{"compound": "thallium magnesium bromide Tl5Mg3Br12", "space_group": "P-62m, #189", "method": "r2SCAN+rVV10", "average Bader volume per Tl atom [Å^3]": 28.6, "average Bader volume per Mg atom [Å^3]": 6.1, "average Bader volume per Br atom [Å^3]": 35.5}
{"compound": "Sb2SeBr", "space_group": "R-3m", "method": "r2SCAN+rVV10", "average Bader volume per Sb atom [Å^3]": 28.9, "average Bader volume per Se atom [Å^3]": 32.6, "average Bader volume per Br atom [Å^3]": 34.5}
{"compound": "lutetium plutonium nitride Lu4PuN5", "space_group": "I4/mmm, #139", "method": "DFT-r2SCAN", "average Bader volume per Lu atom [Å^3]": 12.3, "average Bader volume per Pu atom [Å^3]": 17.0, "average Bader volume per N atom [Å^3]": 14.2}
{"compound": "C2H3O7PU", "space_group": "P21/c", "method": "r2SCAN+rVV10", "average Bader volume per U atom [Å^3]": 14.7, "average Bader volume per H atom [Å^3]": 4.3, "average Bader volume per C atom [Å^3]": 7.7, "average Bader volume per P atom [Å^3]": 3.4, "average Bader volume per O atom [Å^3]": 15.9}
{"compound": "Mg5AgZn2 intermetallic", "space_group": "I4/mcm, #140", "method": "DFT-r2SCAN", "average Bader volume per Mg atom [Å^3]": 8.2, "average Bader volume per Ag atom [Å^3]": 46.7, "average Bader volume per Zn atom [Å^3]": 33.9}
{"compound": "AsCs2F6Na", "space_group": "Fm-3m, #225", "method": "DFT-r2SCAN", "average Bader volume per Cs atom [Å^3]": 31.6, "average Bader volume per Na atom [Å^3]": 8.5, "average Bader volume per As atom [Å^3]": 10.8, "average Bader volume per F atom [Å^3]": 15.3}
{"compound": "Y2Cu7Zn3 intermetallic", "space_group": "P2/m, #10", "method": "DFT-r2SCAN", "average Bader volume per Y atom [Å^3]": 15.6, "average Bader volume per Cu atom [Å^3]": 14.8, "average Bader volume per Zn atom [Å^3]": 15.4}
{"compound": "Ag3Br2F6Re", "space_group": "C2/m, #12", "method": "DFT-r2SCAN", "average Bader volume per Ag atom [Å^3]": 21.9, "average Bader volume per Re atom [Å^3]": 10.3, "average Bader volume per Br atom [Å^3]": 31.7, "average Bader volume per F atom [Å^3]": 14.3}
{"compound": "Ca2LaYSe4", "space_group": "P2/m", "method": "r2SCAN+rVV10", "average Bader volume per Ca atom [Å^3]": 13.8, "average Bader volume per La atom [Å^3]": 22.8, "average Bader volume per Y atom [Å^3]": 16.7, "average Bader volume per Se atom [Å^3]": 34.6}
{"compound": "RbAuO", "space_group": "I4/mmm", "method": "DFT-r2SCAN", "average Bader volume per Rb atom [Å^3]": 26.5, "average Bader volume per Au atom [Å^3]": 29.9, "average Bader volume per O atom [Å^3]": 14.2}
{"compound": "RhPd2Be3 intermetallic", "space_group": "P4/mmm, #123", "method": "DFT-r2SCAN", "average Bader volume per Rh atom [Å^3]": 20.4, "average Bader volume per Pd atom [Å^3]": 19.1, "average Bader volume per Be atom [Å^3]": 2.3}
{"compound": "Br3Gd5O10Se2", "space_group": "C2/m, #12", "method": "DFT-r2SCAN", "average Bader volume per Gd atom [Å^3]": 14.9, "average Bader volume per Se atom [Å^3]": 14.9, "average Bader volume per Br atom [Å^3]": 35.4, "average Bader volume per O atom [Å^3]": 13.6}